Relaxed structures from a DFT study of Be on In's site at the perfect screw dislocation in InP (F-43m)

They can include metastable forms and reference structures, such as a clean host or a free molecule. Learned potentials proposed many of the starting structures, and made any amorphous part.

The defect in the dipole's cell (BeIn287P288, charge +1), relaxed in r2SCAN:
576
Lattice="22.1075 -20.4519 2.0873 21.4886 20.4519 -2.0897 0 0 16.707" pbc="T T T"
In 31.324 10.639 -1.032
P 14.398 9.725 -0.794
P 28.903 9.831 -0.802
In 14.39 7.167 -0.703
P 26.491 6.444 -0.614
P 21.649 9.808 -0.572
In 16.805 10.593 -0.636
In 24.058 10.68 -0.619
P 16.804 13.15 -0.601
In 26.464 14.105 -0.645
P 19.251 6.378 -0.544
In 21.655 7.252 -0.528
P 24.052 13.237 -0.544
In 19.209 14.024 -0.51
In 19.278 3.826 -0.384
P 19.185 16.578 -0.346
In 21.585 17.463 -0.327
In 17.105 0.407 -0.043
In 42.363 0.42 0.027
P 21.491 20.009 -0.028
In 6.022 0.497 0.105
P 26.816 -3.744 0.416
In 14.702 -3.074 0.412
P 5.917 3.036 0.415
In 37.404 3.754 0.434
In 29.229 -2.823 0.486
P 34.987 2.846 0.599
P 12.351 -4.048 0.736
In 8.326 3.848 0.678
In 12.287 -6.566 0.814
P 8.329 6.417 0.783
P 31.628 -7.206 0.863
In 32.551 7.205 0.892
P 10.749 9.781 1.02
P 32.55 9.767 1.016
In 10.746 7.212 1.132
P 9.841 -7.255 1.178
In 34.019 -6.342 1.225
In 30.107 3.816 1.186
P 30.139 6.379 1.208
In 13.17 10.597 1.247
P 33.965 -3.732 1.316
In 27.695 10.697 1.312
P 13.231 2.89 1.379
P 15.615 6.34 1.421
P 27.699 13.259 1.407
P 11.153 -0.615 1.521
In 18.024 7.205 1.528
In 25.275 7.287 1.481
P 18.019 9.763 1.467
P 25.279 9.843 1.458
In 20.426 10.634 1.518
In 15.578 14.007 1.467
P 4.945 -3.788 1.64
In 36.414 -3.013 1.638
In 7.343 -2.878 1.561
P 27.708 3.055 1.612
In 15.626 3.78 1.583
P 22.871 6.411 1.568
P 20.417 13.191 1.576
In 22.824 14.065 1.564
P 20.493 2.967 1.734
In 22.887 3.857 1.718
P 22.79 16.618 1.743
In 27.82 0.526 1.901
P 36.197 -0.465 1.966
In 13.462 0.381 2.004
P 18.209 -0.466 2.112
P 25.447 -0.399 2.053
In 20.599 0.424 2.06
In 38.661 0.388 2.085
In 2.383 0.456 2.08
P 7.238 -0.357 2.171
P 20.803 -17.484 2.4
In 23.207 -16.598 2.409
P 23.128 -3.823 2.393
In 18.286 -3.015 2.386
In 25.531 -2.941 2.446
P 15.887 -3.896 2.525
P 38.637 2.927 2.491
In 4.717 3.877 2.52
P 23.181 -14.042 2.561
In 18.328 -13.257 2.598
In 25.589 -13.173 2.643
In 20.738 -9.819 2.611
P 20.737 -7.259 2.557
In 23.144 -6.381 2.567
P 15.913 -14.137 2.7
P 18.328 -10.698 2.663
P 25.59 -10.61 2.671
P 28.006 -7.17 2.727
In 15.894 -6.452 2.662
P 30.449 -3.736 2.725
In 11.039 -3.021 2.695
In 27.997 -9.735 2.815
P 9.553 3.124 2.839
In 33.824 3.764 2.807
In 13.483 -9.868 2.875
P 13.489 -7.312 2.916
In 30.425 -6.328 2.911
P 33.778 6.328 2.935
In 9.485 0.587 3.088
In 31.332 10.658 3.139
P 35.277 -7.292 3.291
In 8.629 -6.335 3.311
P 31.351 3.113 3.328
P 11.983 6.347 3.271
In 28.915 7.254 3.322
In 11.988 3.774 3.392
P 14.379 9.768 3.382
P 28.916 9.818 3.363
P 8.665 -3.761 3.513
In 32.819 -3.073 3.542
In 14.392 7.201 3.475
In 16.795 10.608 3.538
In 26.46 14.096 3.526
P 19.241 6.359 3.634
P 26.497 6.442 3.562
P 21.644 9.797 3.605
In 24.052 10.672 3.558
P 16.786 13.169 3.569
P 24.05 13.227 3.631
P 37.671 -3.885 3.691
P 16.852 2.92 3.719
In 26.493 3.895 3.708
In 21.646 7.24 3.65
In 19.196 14.036 3.667
In 3.705 -2.951 3.775
In 40.076 -3.013 3.834
P 24.107 3.005 3.821
In 19.258 3.802 3.795
P 19.163 16.593 3.833
In 21.567 17.474 3.855
P 39.983 -0.463 4.102
P 21.835 -0.439 4.15
P 28.9 -0.411 4.13
In 16.9 0.383 4.137
In 24.216 0.462 4.112
In 31.076 0.776 4.111
P 14.462 -0.488 4.249
P 3.533 -0.417 4.16
In 35.279 0.411 4.24
In 42.382 0.421 4.157
In 5.907 0.454 4.246
P 21.456 20.02 4.159
P 24.423 -17.45 4.478
In 19.565 -16.649 4.507
P 19.506 -3.871 4.48
In 21.904 -2.986 4.458
In 19.523 -6.425 4.642
P 26.738 -3.79 4.599
In 14.636 -3.034 4.586
P 5.942 3.017 4.593
In 37.441 3.789 4.638
P 19.547 -14.092 4.671
P 26.8 -14.019 4.737
In 21.958 -13.213 4.655
P 21.953 -10.653 4.702
In 24.363 -9.782 4.747
P 17.119 -7.302 4.734
P 24.357 -7.221 4.679
In 29.15 -2.954 4.732
In 14.711 -13.284 4.826
In 17.119 -9.858 4.765
In 26.765 -6.354 4.785
P 32.997 -0.654 4.849
P 35.034 2.904 4.841
In 29.209 -13.17 4.925
P 14.712 -10.732 4.92
P 29.207 -10.612 4.92
P 12.196 -3.782 4.885
In 8.325 3.962 4.9
P 31.635 -7.247 5.043
In 12.232 -6.376 4.981
P 8.314 6.496 4.974
In 32.562 7.216 5.075
In 31.628 -9.811 5.155
P 10.75 9.79 5.201
P 32.55 9.776 5.187
In 10.752 7.225 5.308
P 9.835 -7.227 5.356
In 34.084 -6.573 5.404
P 30.13 6.445 5.413
P 34.149 -4.046 5.501
In 30.083 3.912 5.528
In 13.171 10.591 5.469
In 27.687 10.686 5.473
P 13.214 2.827 5.591
P 15.606 6.318 5.591
P 18.015 9.758 5.635
P 25.274 9.834 5.633
P 27.682 13.243 5.581
In 7.366 -2.924 5.712
P 22.871 6.405 5.742
In 18.015 7.196 5.703
In 25.274 7.28 5.659
In 20.424 10.634 5.692
P 20.419 13.194 5.745
In 15.582 13.988 5.667
In 22.828 14.071 5.736
P 4.953 -3.803 5.81
In 36.508 -3.073 5.815
P 27.699 3.033 5.804
In 15.613 3.751 5.769
P 20.494 2.965 5.907
In 22.89 3.852 5.897
P 22.802 16.627 5.91
In 9.461 0.549 6.041
P 18.207 -0.478 6.205
P 36.571 -0.531 6.188
In 20.592 0.419 6.191
In 27.714 0.499 6.204
P 7.12 -0.418 6.299
P 25.354 -0.413 6.261
In 38.908 0.405 6.269
In 2.366 0.454 6.292
In 13.361 0.344 6.437
In 18.271 -3.022 6.541
P 20.798 -17.487 6.567
In 23.201 -16.607 6.578
P 23.106 -3.833 6.583
In 25.504 -2.952 6.648
P 23.179 -14.051 6.734
P 20.729 -7.261 6.743
P 15.876 -3.908 6.655
P 38.687 2.93 6.67
In 4.712 3.873 6.671
In 18.338 -13.244 6.779
In 25.587 -13.18 6.82
P 18.33 -10.688 6.848
P 25.579 -10.623 6.847
In 20.739 -9.818 6.793
In 15.892 -6.462 6.82
In 23.136 -6.389 6.752
P 15.927 -14.11 6.895
P 27.984 -7.213 6.899
P 30.42 -3.824 6.893
In 13.483 -9.863 7.013
In 27.992 -9.774 6.989
P 13.479 -7.307 7.012
P 9.541 2.985 6.968
In 33.735 3.778 7.022
In 30.402 -6.388 7.086
In 11.045 -3.13 7.127
P 32.991 -0.669 7.084
P 33.768 6.342 7.124
In 31.325 10.644 7.321
P 11.968 6.339 7.444
In 8.608 -6.357 7.499
In 32.853 -3.189 7.497
P 31.335 2.943 7.533
In 11.939 3.772 7.544
In 28.886 7.303 7.519
P 28.899 9.849 7.542
P 35.275 -7.302 7.562
P 11.155 -0.614 7.61
P 14.396 9.724 7.564
P 8.616 -3.799 7.725
P 26.488 6.434 7.741
In 14.39 7.165 7.652
In 16.804 10.59 7.718
In 24.058 10.68 7.734
In 26.465 14.103 7.704
P 19.252 6.376 7.809
In 21.657 7.25 7.827
P 21.649 9.806 7.78
P 16.802 13.148 7.754
P 24.051 13.237 7.808
In 19.207 14.024 7.845
P 37.672 -3.908 7.924
In 3.718 -2.937 7.943
P 16.887 2.933 7.901
In 26.495 3.883 7.907
In 40.07 -3.022 8.036
P 24.099 3.003 8.006
In 19.281 3.823 7.972
P 19.184 16.579 8.012
In 21.583 17.464 8.029
In 35.192 0.347 8.177
P 3.615 -0.399 8.338
P 21.755 -0.438 8.338
P 28.913 -0.422 8.295
In 17.113 0.406 8.31
In 24.136 0.459 8.314
P 21.487 20.009 8.336
P 14.78 -0.532 8.401
P 39.995 -0.478 8.372
In 42.379 0.42 8.378
In 6.018 0.496 8.46
In 21.871 -2.985 8.636
In 31.257 0.532 8.576
P 24.414 -17.448 8.655
In 19.596 -16.629 8.69
P 19.473 -3.866 8.656
P 19.562 -14.079 8.848
In 21.97 -13.209 8.831
In 19.505 -6.422 8.821
P 26.741 -3.809 8.774
In 14.705 -3.073 8.765
P 5.915 3.035 8.769
In 37.417 3.756 8.794
P 26.802 -14.02 8.915
P 21.958 -10.653 8.88
In 17.105 -9.85 8.946
In 24.366 -9.785 8.926
P 17.097 -7.291 8.915
P 24.357 -7.228 8.857
In 29.146 -2.932 8.883
In 14.699 -13.258 9.01
In 26.765 -6.365 8.959
P 35.013 2.832 8.972
In 8.324 3.846 9.033
In 29.205 -13.152 9.137
P 14.688 -10.696 9.099
P 29.211 -10.596 9.112
P 12.353 -4.046 9.089
P 8.327 6.414 9.139
P 31.632 -7.229 9.228
In 12.289 -6.563 9.168
In 31.638 -9.799 9.342
In 32.555 7.232 9.26
P 10.749 9.773 9.379
P 32.554 9.791 9.373
P 9.842 -7.251 9.529
In 10.745 7.206 9.488
In 34.033 -6.4 9.607
In 30.122 3.945 9.623
P 30.12 6.479 9.574
In 13.171 10.584 9.615
P 34.004 -3.808 9.724
P 13.231 2.89 9.733
In 27.693 10.702 9.666
P 15.616 6.339 9.775
In 25.278 7.287 9.837
P 18.019 9.762 9.821
P 25.28 9.843 9.81
P 27.699 13.263 9.759
In 15.583 13.995 9.831
In 7.343 -2.879 9.914
P 11.155 -0.614 9.873
In 15.628 3.779 9.937
P 22.874 6.409 9.923
In 18.025 7.203 9.882
In 20.427 10.634 9.871
P 20.418 13.19 9.93
In 22.825 14.065 9.918
P 4.945 -3.789 9.991
In 36.441 -3.046 10
P 27.74 3.014 9.97
P 20.496 2.967 10.093
In 22.891 3.854 10.084
P 22.79 16.618 10.098
P 36.277 -0.5 10.346
P 25.336 -0.418 10.428
In 13.465 0.381 10.357
In 20.6 0.424 10.436
In 38.709 0.387 10.448
In 2.38 0.455 10.439
In 27.704 0.457 10.352
P 18.21 -0.465 10.475
P 7.237 -0.358 10.524
P 23.095 -3.838 10.748
In 18.287 -3.014 10.744
P 20.808 -17.484 10.753
In 23.21 -16.598 10.763
In 25.491 -2.955 10.808
P 38.651 2.925 10.847
P 23.181 -14.044 10.916
P 20.725 -7.266 10.912
In 23.129 -6.392 10.924
P 15.888 -3.892 10.881
In 4.717 3.877 10.875
In 18.333 -13.257 10.954
In 25.589 -13.177 10.998
P 18.326 -10.698 11.017
P 25.587 -10.615 11.026
In 20.735 -9.824 10.966
In 15.897 -6.447 11.018
In 11.042 -3.02 11.049
P 15.921 -14.134 11.056
P 28.001 -7.183 11.08
P 30.456 -3.759 11.066
In 13.489 -9.855 11.233
In 27.995 -9.744 11.171
P 9.552 3.123 11.193
In 33.791 3.778 11.163
P 13.492 -7.302 11.271
In 30.42 -6.336 11.267
P 33.788 6.344 11.289
In 9.486 0.586 11.441
In 31.277 0.603 11.491
In 31.333 10.67 11.499
P 11.983 6.346 11.628
P 35.283 -7.308 11.679
In 8.631 -6.332 11.664
P 31.351 3.137 11.693
In 11.988 3.773 11.747
In 28.905 7.289 11.71
P 14.382 9.761 11.746
P 28.912 9.846 11.729
In 14.393 7.196 11.832
P 8.667 -3.759 11.865
In 32.825 -3.028 11.888
P 26.498 6.44 11.916
In 16.798 10.605 11.896
In 24.055 10.672 11.911
P 16.79 13.165 11.932
In 26.463 14.094 11.881
In 26.516 3.886 12.042
P 19.242 6.36 11.988
In 21.647 7.241 12.004
P 21.647 9.798 11.957
P 24.052 13.228 11.984
In 19.199 14.034 12.023
P 37.678 -3.9 12.065
In 3.705 -2.953 12.128
P 16.853 2.92 12.074
In 40.077 -3.017 12.198
P 24.122 3.006 12.182
In 19.258 3.803 12.151
P 19.165 16.59 12.194
In 21.568 17.473 12.212
P 29.043 -0.343 12.428
P 39.979 -0.468 12.488
P 3.533 -0.419 12.516
P 21.842 -0.434 12.533
In 16.901 0.384 12.497
In 42.377 0.42 12.526
In 24.225 0.465 12.525
P 21.456 20.019 12.522
P 14.463 -0.487 12.606
In 35.271 0.383 12.57
In 5.906 0.454 12.6
P 24.423 -17.45 12.834
P 19.507 -3.868 12.84
In 21.905 -2.982 12.824
In 19.574 -16.646 12.863
P 26.737 -3.782 12.938
In 14.638 -3.032 12.943
P 5.942 3.018 12.948
P 19.552 -14.089 13.027
In 21.961 -13.21 13.01
P 24.358 -7.217 13.03
In 19.525 -6.422 13
In 29.129 -2.872 13.009
P 32.954 -0.6 13.017
In 37.435 3.785 12.986
P 26.8 -14.019 13.093
P 21.954 -10.651 13.057
In 17.124 -9.853 13.12
In 24.364 -9.778 13.1
P 17.122 -7.298 13.09
In 26.766 -6.343 13.13
In 14.716 -13.276 13.179
P 12.197 -3.777 13.24
P 35.037 2.887 13.17
In 29.209 -13.17 13.281
P 14.718 -10.724 13.275
P 29.207 -10.612 13.277
In 12.234 -6.37 13.338
In 8.325 3.963 13.254
P 8.315 6.498 13.329
P 31.632 -7.246 13.398
In 32.554 7.219 13.423
In 31.628 -9.808 13.51
P 32.552 9.78 13.542
P 10.75 9.795 13.556
P 9.836 -7.217 13.713
In 10.753 7.229 13.662
In 34.071 -6.545 13.772
In 30.118 3.882 13.842
P 30.133 6.432 13.77
In 13.169 10.6 13.824
In 27.687 10.69 13.843
P 34.124 -4.017 13.867
P 13.213 2.827 13.945
P 15.608 6.316 13.946
P 27.682 13.246 13.943
In 25.275 7.282 14.009
P 18.018 9.757 13.991
P 25.275 9.836 13.987
In 20.427 10.633 14.045
In 15.58 13.996 14.023
In 7.368 -2.925 14.065
P 27.723 3.046 14.147
In 15.612 3.75 14.123
P 22.871 6.409 14.097
In 18.016 7.196 14.056
P 20.423 13.192 14.099
In 22.832 14.07 14.09
P 4.955 -3.804 14.164
In 36.487 -3.078 14.174
In 22.891 3.856 14.246
P 20.496 2.967 14.262
P 22.806 16.625 14.263
In 9.461 0.55 14.394
In 27.9 0.516 14.542
P 18.21 -0.476 14.567
P 36.513 -0.538 14.564
P 25.493 -0.381 14.629
In 20.594 0.421 14.563
In 38.86 0.399 14.642
In 2.366 0.454 14.649
P 7.122 -0.418 14.652
In 13.357 0.344 14.791
P 20.8 -17.486 14.925
In 23.202 -16.605 14.934
P 23.136 -3.815 14.939
In 18.274 -3.02 14.901
P 15.879 -3.907 15.012
In 25.539 -2.924 14.999
P 38.679 2.93 15.023
In 4.713 3.876 15.025
P 23.181 -14.048 15.09
In 18.339 -13.242 15.134
In 20.745 -9.81 15.148
P 20.743 -7.252 15.098
In 23.151 -6.373 15.107
P 15.929 -14.113 15.246
In 25.588 -13.174 15.176
P 18.335 -10.685 15.203
P 25.581 -10.616 15.201
P 27.986 -7.2 15.246
In 15.894 -6.461 15.176
P 30.395 -3.799 15.186
In 27.992 -9.762 15.342
P 32.762 -0.503 15.255
P 9.542 2.986 15.322
In 33.703 3.735 15.325
In 13.484 -9.862 15.367
P 13.481 -7.306 15.367
In 30.396 -6.357 15.427
In 11.044 -3.129 15.482
P 33.752 6.307 15.463
In 32.785 -3.044 15.783
P 31.317 2.802 15.829
P 11.968 6.341 15.797
P 35.272 -7.291 15.917
In 8.608 -6.355 15.857
Be 31.068 0.68 15.913
In 11.939 3.774 15.898
In 28.905 7.279 15.877
P 11.152 -0.614 15.965
P 8.616 -3.797 16.08
In 26.487 3.895 16.219
P 37.66 -3.901 16.283
In 3.722 -2.938 16.296
P 16.885 2.934 16.254
In 40.06 -3.023 16.391
P 24.101 3.003 16.353
In 35.045 0.363 16.48
P 39.974 -0.479 16.733
P 3.62 -0.399 16.69
P 21.803 -0.429 16.69
P 29.287 -0.264 16.661
In 24.2 0.458 16.656
P 14.774 -0.533 16.755
P 24.415 -17.447 17.01
In 19.591 -16.63 17.043
P 19.488 -3.862 17.011
In 21.89 -2.977 16.99
P 19.564 -14.077 17.203
In 21.972 -13.2 17.185
P 21.969 -10.641 17.234
P 24.387 -7.199 17.21
In 19.511 -6.419 17.174
P 26.805 -14.016 17.269
In 17.102 -9.855 17.298
In 24.378 -9.763 17.279
P 17.101 -7.294 17.269
In 26.799 -6.315 17.307
In 14.684 -13.277 17.358
P 14.684 -10.71 17.45
In 29.207 -13.144 17.49
P 29.214 -10.587 17.463
In 31.639 -9.781 17.692
